Calculated properties

monoclinic zirconium oxide in P21/c, monoclinic, F-for-O substitution adjacent to a Ca-for-Zr substitution, charge 0, spin 1/2, on the O site with 3 Zr at a mean 2.09 Å, about C1 symmetry, nucleus: Zr with 7 O at 2.05 to 2.27 Å, 3.24 Å from the atom with the most spin
functional: DFT-HSE06
remark: this charge is never the stable one; the isotropic part lacks core polarization
axial ⁹¹Zr hyperfine coupling b (A∥ = a + 2b): 0.11 MHz

HZO in Pc, monoclinic, Sr-for-Hf substitution adjacent to a Sr-for-Hf substitution, polar orthorhombic phase, Hf and Zr in alternate (001) planes, charge -1, spin 1/2, about C1 symmetry, nucleus: Zr with 7 O at 2.03 to 2.38 Å, 2.11 Å from the atom with the most spin
functional: DFT-HSE06
remark: this charge is never the stable one; the isotropic part lacks core polarization
axial ⁹¹Zr hyperfine coupling b (A∥ = a + 2b): 0.83 MHz